First-principles data

rev-vdW-DF2 predicts that the band of the scissor of NH2 bonded to Si (3 modes per cell) at the reacting site after the step N-H* + MoO2Cl2 → N-MoO2Cl* + HCl on Si(100)-(2×1), with one NH2 and one H on each dimer, and every NH2 on the same side of the row (1.2 nm² cell) (remark: not checked against measurements; the product may have lower forms) has an IR intensity per cell with the field normal to the surface of 23 km/mol.